First-principles data

At the LDA on r2SCAN+rVV10 geometries level, a 180° domain wall of (010) orientation in ZrO2 in its polar orthorhombic Pca2_1 structure (with the tetragonal pattern kept and the polar layers in register, at -1% biaxial strain across the polar axis) (remark: not checked against measurements; may be far too low, as this method favours a form midway through the step) shows a domain-wall migration barrier for a one-step shift of the whole wall, with O staying in its cation tetrahedron of 86.8 mJ/m².